Task: estimate the r2SCAN on HSE06 geometries result for Li(Al)–V(N) in AlN (charge 0, spin 1/2, about Cs symmetry, nucleus: Al with 4 N at 1.86 to 1.91 Å, 3.0 Å from the atom with the most spin, mean of 2 alike).
Answer: quadrupole coupling eQVzz/h of ²⁷Al -3.23 MHz and net spin on the atom (in its Voronoi cell) 0.005 electrons

Task: estimate the HSE06 result for Os on Al's site in α-Al2O3 in R-3c (charge -2, spin 1/2, about C1 symmetry, nucleus: Al with 6 O at 1.79 to 2.15 Å, 2.59 Å from the atom with the most spin) (remark: this charge is never the stable one).
Answer: quadrupole coupling eQVzz/h of ²⁷Al -3.42 MHz, field-gradient asymmetry η 0.43, net spin on the atom (in its Voronoi cell) 0.021 electrons, net s spin on the atom (in its PAW sphere) 0.003 electrons, net p spin on the atom (in its PAW sphere) 0.002 electrons and net d spin on the atom (in its PAW sphere) 0.002 electrons

Q: What does PBEsol on HSE06 geometries give for Al(B)–B(N) in hexagonal BN (at the measured lattice, charge +1, spin 1/2, about Cs symmetry, nucleus: Al with 3 N at 1.77 to 1.99 Å, part of the defect, 2.19 Å from the atom with the most spin) (remark: the sign means little, as η is near 1)?
A: The quadrupole coupling eQVzz/h of ²⁷Al is 14.8 MHz.

Q: What does HSE06 give for Al(Hf)–N(O) in HfO₂ in No. 29 (charge +1, spin 1/2, on the O site with 3 Hf at a mean 2.10 Å, about C1 symmetry, nucleus: Al with 4 O at 1.81 to 2.02 Å and 1 N at 1.93 Å, part of the defect, 1.93 Å from the atom with the most spin) (remark: the electron may be partly the host's own)?
A: The quadrupole coupling eQVzz/h of ²⁷Al is -10.3 MHz, the field-gradient asymmetry η is 0.53, the net spin on the atom (in its Voronoi cell) is -0.004 electrons, the net s spin on the atom (in its PAW sphere) is -0.004 electrons, the net p spin on the atom (in its PAW sphere) is -0.004 electrons and the net d spin on the atom (in its PAW sphere) is 0.001 electrons.

Task: estimate the PBEsol on HSE06 geometries result for Al(Ge)–Ga(Ge) in rutile GeO₂ in No. 136 (charge 0, spin 1, about Cs symmetry, nucleus: Al with 6 O at 1.84 to 2.00 Å, part of the defect, 2.0 Å from the atom with the most spin) (remark: not a gapped ground state in this method).
Answer: quadrupole coupling eQVzz/h of ²⁷Al -4.04 MHz and net spin on the atom (in its Voronoi cell) -0.005 electrons

Q: What does r2SCAN on HSE06 geometries give for Al(Sn)–Zn(Sn) in rutile SnO₂ (charge -2, spin 1/2, about Cs symmetry, nucleus: Al with 6 O at 1.88 to 2.01 Å, part of the defect, 2.01 Å from the atom with the most spin)?
A: The quadrupole coupling eQVzz/h of ²⁷Al is -1.98 MHz and the net spin on the atom (in its Voronoi cell) is -0.009 electrons.